r²SCAN+U+rVV10 run on RbMn2Cl5 (space group Cmcm) finished: net magnetization = 0.0 Bohr magnetons per atom